* In7N2P4As (space group R3m, rhombohedral), uniaxial [11-20] strain of -1.5%: HISS strain-induced change in total energy 1.451 meV/atom, uniaxial stress σ (positive in tension) -1.542 GPa
* intermetallic CrMo3Ru2 (space group R-3m, rhombohedral), biaxially strained by -1.2% in the (11-20) plane: MACE-MPA-0 (machine-learned potential) strain-induced change in total energy 5.320 meV/atom, avg. in-plane stress (+ = tension) -5.009 GPa
* PbSnSSe (space group R3m, rhombohedral), biaxially strained by +0.8% in the (0001) plane: DFT (PBEsol) strain-induced change in total energy 0.809 meV/atom, avg. in-plane stress (+ = tension) 0.620 GPa
* Cs2SeI4 (space group I4/mmm, tetragonal), biaxially strained by +1.2% in the (001) plane: DFT (PBEsol) strain-induced change in total energy 0.514 meV/atom, avg. in-plane stress (+ = tension) 0.134 GPa
* L12 Mn3Ge, uniaxial [001] strain of -1.2%: hybrid DFT (HSE06) (remark: doubtful) strain-induced change in total energy 0.559 meV/atom, uniaxial stress σ (positive in tension) -0.968 GPa
* tetragonal zirconium oxide, applied [100]–[001] shear of +4.5%: DFT (PBEsol) strain-induced change in total energy 2.173 meV/atom, stress in shear 1.320 GPa
* perovskite lanthanum scandium oxide, biaxially strained by +0.8% in the (001) plane: r²SCAN+SOC strain-induced change in total energy 1.423 meV/atom, avg. in-plane stress (+ = tension) 2.117 GPa
* strontium zirconium titanium oxide (Sr2ZrTiO6) (space group C2/m, monoclinic), biaxially strained by +0.8% in the (001) plane: r²SCAN+D3(BJ)-ATM strain-induced change in total energy 1.608 meV/atom, avg. in-plane stress (+ = tension) 2.492 GPa
* silver zinc indium oxide (AgZn2InO4) (space group I-42m, tetragonal), uniaxial [110] strain of -2%: DFT (r2SCAN) strain-induced change in total energy 1.310 meV/atom, uniaxial stress σ (positive in tension) -1.521 GPa
* silver lanthanum double molybdate (space group I-4, tetragonal), biaxially strained by +1.5% in the (001) plane: SevenNet-l3i5 (machine-learned potential) strain-induced change in total energy 2.063 meV/atom, avg. in-plane stress (+ = tension) 1.461 GPa
* cadmium mercury telluride (CdHg3Te4) (space group Amm2, orthorhombic), applied [001]–[100] shear of +5.4%: DFT (PBEsol) strain-induced change in total energy 6.179 meV/atom, stress in shear 1.090 GPa
* intermetallic Ag8Al (space group I4/mmm, tetragonal), +3% (110) biaxial strain, out-of-plane dimension fixed: SevenNet-l3i5 (machine-learned potential) strain-induced change in total energy 17.33 meV/atom, avg. in-plane stress (+ = tension) 4.816 GPa
* Ga2AsSb (space group P3m1, trigonal), +2.4% [11-20] uniaxial strain, lateral dimensions fixed: hybrid DFT (HSE06) strain-induced change in total energy 5.452 meV/atom, uniaxial stress σ (positive in tension) 2.705 GPa
* barium lead sulfide (BaPb3S4) (space group Cmmm, orthorhombic), uniaxial [010] strain of +0.8%: DFT (PBEsol) strain-induced change in total energy 0.695 meV/atom, uniaxial stress σ (positive in tension) 1.007 GPa
* strontium calcium oxide (Sr3CaO4) (space group Pm-3m, cubic), uniaxial [001] strain of +1%: mBEEF strain-induced change in total energy 0.354 meV/atom, uniaxial stress σ (positive in tension) 1.527 GPa
* thortveitite-type scandium digermanate (space group C2/m, monoclinic), biaxially strained by -1.5% in the (100) plane: optB88-vdW strain-induced change in total energy 3.339 meV/atom, avg. in-plane stress (+ = tension) -2.797 GPa
* B2NP (space group P-4m2, tetragonal), biaxially strained by +2.4% in the (110) plane: GFN1-xTB (tight binding) strain-induced change in total energy 14.99 meV/atom, avg. in-plane stress (+ = tension) 11.05 GPa
* NaRhS2 (space group P-3m1), +2% uniaxial strain along [11-20]: DFT (PBEsol) strain-induced change in total energy 2.719 meV/atom, uniaxial stress σ (positive in tension) 2.510 GPa
* sodium lithium cadmium oxide (NaLiCdO2) (space group P3m1, trigonal), biaxially strained by -3% in the (11-20) plane: AM05 strain-induced change in total energy 8.913 meV/atom, avg. in-plane stress (+ = tension) -3.900 GPa
* lithium magnesium bromide (Li2MgBr4) (space group Cmmm, orthorhombic), applied [100]–[001] shear of +0.75%: DFT (r2SCAN) strain-induced change in total energy 0.043 meV/atom, stress in shear 0.078 GPa
* Si4Ge3Sn (space group Cm, monoclinic), biaxially strained by -2% in the (001) plane: hybrid DFT (HSE06) strain-induced change in total energy 8.507 meV/atom, avg. in-plane stress (+ = tension) -2.980 GPa
* Ag2InBS4 (space group I-4, tetragonal), +3% (001) biaxial strain, out-of-plane dimension fixed: DFT (PBEsol) strain-induced change in total energy 17.14 meV/atom, avg. in-plane stress (+ = tension) 4.345 GPa
* Ag8SF6 (space group R-3, rhombohedral), biaxially strained by +0.5% in the (10-10) plane: PET-MAD-S 1.6 (machine-learned potential) strain-induced change in total energy 0.034 meV/atom, avg. in-plane stress (+ = tension) 0.086 GPa
* CaCuTeF (space group P4/nmm), +0.75% biaxial strain in the (001) plane: PBEsol+SOC strain-induced change in total energy 0.599 meV/atom, avg. in-plane stress (+ = tension) 0.696 GPa
* wurtzite beryllium selenide, +3% (11-20) biaxial strain, out-of-plane dimension fixed: PET-OMat-S (machine-learned potential) strain-induced change in total energy 17.52 meV/atom, avg. in-plane stress (+ = tension) 5.022 GPa
* Y2BiO2 (space group I4/mmm), +4.5% uniaxial strain along [100]: PET-OMat-S (machine-learned potential) strain-induced change in total energy 13.45 meV/atom, uniaxial stress σ (positive in tension) 5.617 GPa
* Cu2GaBTe4 (space group I-4, tetragonal), +1% [100] uniaxial strain, lateral dimensions fixed: r²SCAN+D4 strain-induced change in total energy 0.717 meV/atom, uniaxial stress σ (positive in tension) 0.954 GPa
* Hf4TaW3Si4 (space group I-42m), -2.25% biaxial strain in the (001) plane: hybrid DFT (HSE06) strain-induced change in total energy 24.32 meV/atom, avg. in-plane stress (+ = tension) -10.75 GPa
* indium gallium arsenide (InGa3As4) (space group Pmm2, orthorhombic), biaxially strained by +0.5% in the (010) plane: DFT (r2SCAN) strain-induced change in total energy 0.546 meV/atom, avg. in-plane stress (+ = tension) 0.721 GPa
* Ga2Al3PSb4 (space group R3m, rhombohedral), applied [0001]–[11-20] shear of +4.5%: MACE-MPA-0 (machine-learned potential) strain-induced change in total energy 4.104 meV/atom, stress in shear 1.052 GPa
* silver vanadium telluride (Ag3VTe4) (space group P-43m, cubic), biaxially strained by -1% in the (110) plane: PET-OMat-S (machine-learned potential) strain-induced change in total energy 0.839 meV/atom, avg. in-plane stress (+ = tension) -0.346 GPa
* orthorhombic potassium niobium oxide, applied [001]–[100] shear of +1.12%: DFT (PBEsol) strain-induced change in total energy 0.337 meV/atom, stress in shear 0.873 GPa